compound; symmetry; theory; result
tetragonal AgRh2Y5; I4/mcm; r2SCAN; "imaginary dielectric function ε2 (interband only) at 3 eV 12; imaginary dielectric function ε2 (interband only) at 5 eV 4.7"
orthorhombic FeNbNiRh; Pmmm; r2SCAN; "Js 0.41 T; spin polarization of the density of states at the Fermi level -82 %"
tetragonal ClCuLaNb2O7; P4/mmm; r2SCAN; mh* (ab plane) 0.82 m0
monoclinic Ca2S4ScY; P2/m; r2SCAN; "imaginary dielectric function ε2 (interband only) at 0.5 eV 1.6; imaginary dielectric function ε2 (interband only) at 0.75 eV 0.90; imaginary dielectric function ε2 (interband only) at 1 eV 2.3; imaginary dielectric function ε2 (interband only) at 1.25 eV 6.8; imaginary dielectric function ε2 (interband only) at 1.5 eV 3.2; imaginary dielectric function ε2 (interband only) at 2 eV 1.8"
Ca2CuO2Cl2; I4/mmm; r2SCAN; "single-crystal elastic constant C11 183 GPa; single-crystal elastic constant C12 71.9 GPa; single-crystal elastic constant C13 33.2 GPa; single-crystal elastic constant C33 38.1 GPa; single-crystal elastic constant C44 29.2 GPa; single-crystal elastic constant C66 67.8 GPa"
tetragonal AsCrO4; I41md; r2SCAN+U shifted to the HSE06 gap; "RI at 589 nm (polarization ⊥ c) 2.14; real part of the refractive index for E ∥ c at 589 nm 2.32"
hexagonal CoSn3Zr5; P63/mcm; r2SCAN; "mean Bader charge on zirconium atoms 1.19 e; mean Bader charge on cobalt atoms -1.34 e; mean Bader charge on tin atoms -1.53 e"
Y3PdCu2; P4/mmm; r2SCAN; "hyperbolic spectral bandwidth Δ(ħω) 0.00 eV; average interband ε₂ between 800 and 2500 nm 27"
triclinic C23H32O6; P1; r2SCAN+rVV10; "n(C 2p) per atom summed over filled states 2.8; DOS-weighted average of E − E_VBM over occupied C 2p states -4.33 eV; n(H 1s) per atom summed over filled states 0.7; DOS-weighted average of E − E_VBM over occupied H 1s states -4.81 eV; n(O 2p) per atom summed over filled states 4.7; DOS-weighted average of E − E_VBM over occupied O 2p states -3.43 eV"
AgCdMnCl6; P-31c; r2SCAN+U; "n(Cl 3p) per atom summed over filled states 5.6; occupied Cl 3p band centre relative to EF -2.50 eV"
tetragonal CrMoTa6; I4/mmm; r2SCAN; "mean Bader charge on tantalum atoms 0.14 e; mean Bader charge on molybdenum atoms -0.71 e; mean Bader charge on chromium atoms -0.13 e"
orthorhombic In3Sr2Zn2; Cmcm; r2SCAN; "CIE L* 82; colour parameter a* -2; color parameter b* -1; CIELAB chroma C* 2"